Q: What does PET-MAD-S 1.6 (machine-learned potential) give for KrF2 (Fm-3m) (remark: doubtful: it includes the strain energy of another functional's geometry)?
A: The energy relative to the P42/mnm structure is 768.6 meV/atom.

Task: estimate the r²SCAN result for intermetallic PdNi12Ag3 (P4/mmm) (remark: doubtful: it includes the strain energy of another functional's geometry).
Answer: energy of formation 0.21 eV per atom

Q: What does rev-vdW-DF2 give for CrPS3 (C2/m) (on the lattice of CrPSe3)?
A: The density of states within about 0.2 eV of the Fermi level is 0.417 states/eV per atom, the spin polarisation near the Fermi level is -27.51 % and the largest spin moment on one atom is 2.774 μB.

Task: estimate the SOGGA result for Ni2CuSn (Amm2).
Answer: reflectance at 589 nm 51.91 %, refractive index at 589 nm 2.304, extinction coefficient at 589 nm 2.872, refractive index at 193 nm 1.601 and extinction coefficient at 193 nm 2.163

Task: estimate the GGA-PBEsol result for Hf4AlC3 (hafnium aluminum carbide) (P63/mmc).
Answer: density of states within about 0.4 eV of the Fermi level 0.227 states/eV per atom

Task: estimate the GGA-PBEsol result for Ru2CoNiSi4 (ruthenium cobalt nickel silicide) (Cmmm) (+1% biaxial strain in the (010) plane).
Answer: energy relative to the unstrained cell 1.888 meV/atom and mean in-plane stress, positive in tension 2.708 GPa

Q: What does HSE give for Y4NO3 (Pm-3m)?
A: The theoretical band gap is 0.00 eV.

Q: What does GGA-PBEsol give for MgLaScO4 (magnesium lanthanum scandium oxide) (Aem2)?
A: The theoretical band gap is 3.45 eV.

Task: estimate the HSE result for ordered AgBS0.5Se1.5 (P1) (P1 order with 50% unlike pairs).
Answer: energy relative to the C2 order with 50% unlike pairs 1.552 meV/atom

Q: What does r²SCAN give for SrLa2Al2Ge4 (P1) (Cm order)?
A: The volume is 23.5 Å³ per atom.

Q: What does HSE give for intermetallic Nb2AuAl3 (R-3m)?
A: The shear modulus (Hill average) is 115.8 GPa, the Young's modulus (Hill average) is 282.3 GPa, the elastic constant C11 is 308.0 GPa, the elastic constant C12 is 79.77 GPa, the elastic constant C13 is 93.87 GPa and the elastic constant C33 is 361.5 GPa.

Task: estimate the MACE-MPA-0 (machine-learned potential) result for PbGeSi3 (C2/m) (remark: without LO-TO splitting).
Answer: top optical phonon 389 cm⁻¹